Calculated properties

Compound, Space group, Theory, Elastic constant C44 [GPa], Poisson's ratio (Hill average), Longitudinal speed of sound in a polycrystal [km/s], Transverse speed of sound in a polycrystal [km/s], Elastic Debye temperature [K]
ZnRh2Ru, P4/mmm, MACE-MPA-0 (machine-learned potential), 120.4, 0.293, 5.685, 3.075, 424.8